Within r²SCAN+rVV10, a free-standing (110) film of 6 cation layers cut from tetragonal (P42/nmc) ZrO2 (indexed on a 3.6 × 3.6 × 5.2 Å cell, with 1 × (3 O replaced by 2 N) on each face per 26 Å² cell) (remark: not checked against measurements; it may have no barrier to the lower form; only metastable) is found to have a mean bond length in cation layer 1 (counted from the surface, mean of both faces) of 2.093 Å, a mean bond length in cation layer 2 (counted from the surface, mean of both faces) of 2.162 Å and a mean bond length in cation layer 3 (counted from the surface, mean of both faces) of 2.148 Å. Within r²SCAN+rVV10, a free-standing (100) film of 8 cation layers cut from tetragonal (P42/nmc) Hf0.5Zr0.5O2 (indexed on a 3.6 × 3.6 × 5.2 Å cell, Hf and Zr in alternate planes, with 3 HCl taken up on each face per 37 Å² cell) (remark: not checked against measurements) is found to have a mean bond length in cation layer 1 (counted from the surface, mean of both faces) of 2.202 Å, a mean bond length in cation layer 2 (counted from the surface, mean of both faces) of 2.177 Å, a mean bond length in cation layer 3 (counted from the surface, mean of both faces) of 2.157 Å and a mean bond length in cation layer 4 (counted from the surface, mean of both faces) of 2.155 Å. a freestanding polar orthorhombic (Pmn2_1) HfO2 (011) slab with 5 cation layers (top and bottom surfaces each with 2 O swapped for as many NH per 43 Å², Miller indices of the 3.4 × 5.1 × 3.8 Å cell) was studied in r²SCAN+rVV10 (remark: not checked against measurements; it may have no barrier to the lower form; only metastable), where its mean bond length in cation layer 1 (counted from the polarization's positive face) equals 2.126 Å, its mean bond length in cation layer 2 (counted from the polarization's positive face) equals 2.119 Å, its mean bond length in cation layer 3 (counted from the polarization's positive face) equals 2.109 Å, its mean bond length in cation layer 4 (counted from the polarization's positive face) equals 2.107 Å and its mean bond length in cation layer 5 (counted from the polarization's positive face) equals 2.110 Å. a free-standing α-Ga2O3(10-10) thin film (corundum, R-3c, 10 cation layers) (H2O adsorbed on both surfaces at 7 per 67 Å² each, indexed to lattice parameters 5.0, 5.0 and 13.4 Å) was studied in r²SCAN+rVV10 (remark: not checked against measurements; some molecules are loosely bound and turn easily; sensitive to the arrangement of H), where its mean bond length in cation layer 1 (counted from the face with the higher vacuum level) equals 1.977 Å, its mean bond length in cation layer 2 (counted from the face with the higher vacuum level) equals 1.979 Å, its mean bond length in cation layer 3 (counted from the face with the higher vacuum level) equals 1.983 Å, its mean bond length in cation layer 4 (counted from the face with the higher vacuum level) equals 1.983 Å, its mean bond length in cation layer 5 (counted from the face with the higher vacuum level) equals 1.983 Å and its mean bond length in cation layer 6 (counted from the face with the higher vacuum level) equals 1.983 Å. a free-standing SnO2(110) thin film (rutile, P42/mnm, 4 cation layers) ((2×1) surface cell of 43 Å², 2 HF adsorbed per side) was studied in r²SCAN+rVV10 (remark: not checked against measurements), where its mean bond length in cation layer 1 (counted from the surface, mean of both faces) equals 2.060 Å and its mean bond length in cation layer 2 (counted from the surface, mean of both faces) equals 2.062 Å.